DFT results

Q: What does HSEsol give for Sb substituting for Sn in MgRuIrSn (F-43m) (25% Sb)?
A: The mean density of states in a window of roughly ±0.4 eV centred on E<sub>F</sub> is 0.180 states/eV per atom.

Task: estimate the r2SCAN+SOC result for Pd2Ge3 (Pnma).
Answer: mean density of states in a window of roughly ±0.4 eV centred on E<sub>F</sub> 0.235 states/eV per atom

Task: estimate the DFT-r2SCAN result for a neutral Ni vacancy in La2Ni2GeSi (P4mm) (24-atom cell).
Answer: mean density of states in a window of roughly ±0.4 eV centred on E<sub>F</sub> 0.793 states/eV per atom

Q: What does vdW-DF2 give for Cu<sub>21</sub>Si<sub>2</sub>Ge (Immm)?
A: The mean density of states in a window of roughly ±0.4 eV centred on E<sub>F</sub> is 0.272 states/eV per atom.